amorphous In-Zn oxide (In:Zn = 1:5), O atom (bonded to 4 Zn at 1.96 to 2.03 Å), defect-free, quenched sample 5 | r2SCAN with semicore states (remark: such values missed their lab check; a learned potential made the glass) | ¹⁷O NMR quadrupolar coupling parameter C_Q 2.43 MHz
uncharged aqueous species [NbO(C10H13N2O8)(H2O)], distorted pentagonal bipyramidal, singlet, ligand bound by 2 amine N and 3 carboxyl O, protonated at carboxyl O; ligand, in any protonation state: ethylenediaminetetraacetate | B3LYP-D4/C-PCM with no outer waters | highest vibrational wavenumber in the harmonic approximation 3801 1/cm
reaction HCOOH* → HCO* + OH* on Ru(10-15) precovered with 2.2 tmm per nm², 1.35 nm² cell, tmm: trimethylenemethane | harmonic transition-state theory on rev-vdW-DF2 (remark: this method missed its lab check on clean surfaces' barriers; the layer rearranges into a lower form than its reference; an adsorbed state may be short-lived; the layer has a lower arrangement that the search missed; counts from the reactant's rearranged layer; the search may have missed a lower arrangement of the layer) | lg(k_fwd/s⁻¹) at 200 °C 7.8 | lg(k_fwd/s⁻¹) at 300 °C 8.8 | lg(k_fwd/s⁻¹) at 400 °C 9.5
the gas-phase protolysis Ti(CH3)Cl3 + CH3CH(CH3)OH → Ti(CH3CH(CH3)O)(CH3)Cl2 + HCl | transition-state theory with Eckart tunneling on PW6B95-D3(BJ)//ωB97X-D3(BJ) (remark: the same calculation in ωB97M-V missed its lab check on rates) | common logarithm of the high-pressure limiting rate coefficient in cm³ molecule⁻¹ s⁻¹ at 100 °C -17.2 | common logarithm of the high-pressure limiting rate coefficient in cm³ molecule⁻¹ s⁻¹ at 200 °C -16.9 | common logarithm of the high-pressure limiting rate coefficient in cm³ molecule⁻¹ s⁻¹ at 300 °C -16.6 | common logarithm of the high-pressure limiting rate coefficient in cm³ molecule⁻¹ s⁻¹ at 400 °C -16.5
an extra Ca atom in amorphous Zn2SiO4, charge +2, Fermi level at mid-gap, mean over cells' lowest sites | PBEsol on r2SCAN geometries (remark: not checked against measurements; a learned potential made the glass) | insertion energy relative to bulk Ca -5.42 eV | solution energy relative to an isolated Ca atom -7.53 eV
gaseous Hf(MeCp), name: (methylcyclopentadienyl)hafnium | binary-encounter-Bethe (BEB) theory on G0W0 levels//ωB97X-D3(BJ) (remark: not checked against measurements) | peak total electron-impact ionisation cross-section 22.0 Å² | electron energy at the peak of the ionisation cross section 62 eV
hydroxylated m-ZrO2(-111) (4.5 bridging OH nm⁻²), reaction O-H* + Ti(OiPr)4 → O-Ti(OiPr)3* + iPrOH (first ligand exchange), 1.33 nm² surface cell | transition-state theory on r2SCAN+rVV10 (remark: this method missed its lab check on barriers) | log_10 k(100 °C) for barrier crossing by the adsorbed reactant (k in s⁻¹) 2.8 | log_10 k(200 °C) for barrier crossing by the adsorbed reactant (k in s⁻¹) 4.9 | log_10 k(300 °C) for barrier crossing by the adsorbed reactant (k in s⁻¹) 6.3 | log_10 k(400 °C) for barrier crossing by the adsorbed reactant (k in s⁻¹) 7.2
transition state for the gas-phase protolysis reaction SiCl(CH3)3 + PH3 → CH3Si(CH3)2PH2 + HCl, step 2 of the 2-step singlet mechanism | ωB97X-D3(BJ) | hydrogen–chlorine distance for the bond that the reaction forms 1.92 Å | Mayer bond order of the H–Cl bond formed in the reaction 0.21